{"formula": "cubic F₆MgZr", "xc": "DFT-r2SCAN", "electrons per atom (filled shells, Zr 4d)": 1.5, "band centre from the valence band top (filled shells, Zr 4d) [eV]": -2.29, "electrons per atom (filled shells, F 2p)": 5.6, "band centre from the valence band top (filled shells, F 2p) [eV]": -1.29}
{"formula": "monoclinic sodium thallium indium bromide (NaTlIn₂Br₄)", "sg": "P2/m, No. 10", "xc": "r2SCAN+rVV10", "electrons per atom (filled shells, Tl 6s)": 1.9, "band centre from the valence band top (filled shells, Tl 6s) [eV]": -4.70, "electrons per atom (filled shells, Tl 6p)": 0.9, "electrons per atom (filled shells, In 5s)": 1.9, "band centre from the valence band top (filled shells, In 5s) [eV]": -3.29, "electrons per atom (filled shells, In 5p)": 0.8}
{"formula": "MgZnGeO4", "sg": "P4122", "xc": "DFT-r2SCAN", "electrons per atom (filled shells, Zn 3d)": 9.9, "band centre from the valence band top (filled shells, Zn 3d) [eV]": -4.20, "electrons per atom (filled shells, Ge 4s)": 0.5, "band centre from the valence band top (filled shells, Ge 4s) [eV]": -7.56, "electrons per atom (filled shells, Ge 4p)": 1.0, "band centre from the valence band top (filled shells, Ge 4p) [eV]": -4.42}
{"formula": "Cr2SeSCl2", "sg": "Pmm2", "xc": "r2SCAN+rVV10", "electrons per atom (filled shells, Cr 3d)": 4.6, "band centre from the valence band top (filled shells, Cr 3d) [eV]": -2.10, "electrons per atom (filled shells, Se 4p)": 4.5, "band centre from the valence band top (filled shells, Se 4p) [eV]": -2.69, "electrons per atom (filled shells, S 3p)": 4.6, "band centre from the valence band top (filled shells, S 3p) [eV]": -2.83}
{"formula": "orthorhombic yttrium bismuth oxide (Y₃BiO₇)", "sg": "Cmcm, No. 63", "xc": "DFT-r2SCAN", "electrons per atom (filled shells, O 2p)": 5.0, "band centre from the valence band top (filled shells, O 2p) [eV]": -2.10}
{"formula": "C15H15Cl2N5OPd", "sg": "P-1", "xc": "r2SCAN+rVV10", "electrons per atom (filled shells, Pd 4d)": 8.7, "band centre from the valence band top (filled shells, Pd 4d) [eV]": -1.58, "electrons per atom (filled shells, C 2p)": 2.7, "band centre from the valence band top (filled shells, C 2p) [eV]": -5.04, "electrons per atom (filled shells, O 2p)": 4.6, "band centre from the valence band top (filled shells, O 2p) [eV]": -3.21}
{"formula": "Tl2PaSn2S6", "sg": "C2/m", "xc": "r2SCAN+rVV10", "electrons per atom (filled shells, Sn 5s)": 1.7, "band centre from the Fermi level (filled shells, Sn 5s) [eV]": -5.44, "electrons per atom (filled shells, Sn 5p)": 1.7, "electrons per atom (filled shells, S 3p)": 4.5, "band centre from the Fermi level (filled shells, S 3p) [eV]": -2.85}
{"formula": "orthorhombic cesium potassium lead bromide (CsK₂Pb₂Br₇)", "sg": "Imm2, No. 44", "xc": "r2SCAN+rVV10", "electrons per atom (filled shells, Cs 5p)": 6.0, "band centre from the valence band top (filled shells, Cs 5p) [eV]": -7.46, "electrons per atom (filled shells, K 3p)": 6.0, "band centre from the valence band top (filled shells, K 3p) [eV]": -12.40, "electrons per atom (filled shells, Pb 6s)": 2.0, "band centre from the valence band top (filled shells, Pb 6s) [eV]": -6.78}